scalar-relativistic r2SCAN gives a neutral Si atom interacting with a neutral Bi atom in vacuum (lowest state found, referenced to the free atoms) (remark: not checked against measurements) an interaction energy (0.6 Å apart) of 981.6 eV, an interaction energy (0.7 Å apart) of 595.2 eV, an interaction energy (0.8 Å apart) of 365.9 eV and an interaction energy (0.9 Å apart) of 227.7 eV.
DFT (r2SCAN) predicts that rhombohedral alumina (R-3c, #167) (corundum lattice, loaded perpendicular to (11-20) at constant lateral cell dimensions) (remark: not checked against measurements; approximate; only a few wavevectors were tested) has a true stress at the first instability (an elastic one) of 40.6 GPa and an engineering tensile strain at the first instability of 12.2 %.
scalar-relativistic LDA predicts that a neutral P atom interacting with a neutral Rb atom in vacuum (lowest state found, referenced to the free atoms) (remark: not checked against measurements) has an interaction energy (1.8 Å apart) of 3.593 eV, an interaction energy (2 Å apart) of 1.251 eV, an interaction energy (2.2 Å apart) of 0.238 eV, an interaction energy (2.4 Å apart) of -0.680 eV and an interaction energy (2.6 Å apart) of -1.169 eV.
transition-state theory on r2SCAN-D4//PBE0-D3(BJ) gives the gas-phase reaction Si(iPr)F3 → SiHF3 + propene (remark: not checked against measurements) a log10 of the high-pressure rate constant in s⁻¹ (200 °C) of -23.4, a log10 of the high-pressure rate constant in s⁻¹ (300 °C) of -17.0 and a log10 of the high-pressure rate constant in s⁻¹ (400 °C) of -12.5.
RPBE gives S replacing Si at the coincidence interface between Si-terminated CoSi2(111) and Si-terminated 3C-SiC(111) (solute coverage 1 atom per 1.10 nm², 9:13 coincidence cell, 13.9° rotation, SiC strained 1.5% and 1.5%) (remark: the same calculation in r2SCAN missed its lab check; an idealized interface, with no sites tried inside the SiC; includes a transfer of charge that parted faces wouldn't have) a Rice-Wang change in the work of separation per solute atom (negative if embrittling) (solute on the SiC fracture surface) of -1.02 eV.
scalar-relativistic MP2 gives an isolated pair of neutral Sc and Tl atoms (lowest electronic state found, relative to the separate atoms) (remark: not checked against measurements; lacks spin-orbit coupling, which matters here) an interaction energy (1.1 Å apart) of 121.7 eV, an interaction energy (1.2 Å apart) of 82.44 eV, an interaction energy (1.3 Å apart) of 56.42 eV, an interaction energy (1.4 Å apart) of 38.86 eV, an interaction energy (1.5 Å apart) of 26.91 eV and an interaction energy (1.6 Å apart) of 18.46 eV.
r2SCAN-D4//ωB97X-D3(BJ) gives the gas-phase dissociative electron attachment e⁻ + Ni(allyl)2 → Ni(allyl)⁻ + allyl (remark: not checked against measurements) a thermochemical threshold energy at 0 K of 2.85 eV.
ωB97X-D3(BJ) gives gaseous NbF5(OH2)⁺ (doublet, rearranged, cation of: aquapentafluoroniobium) a shortest Nb-F distance of 1.798 Å and a Nb-O distance of 4.311 Å.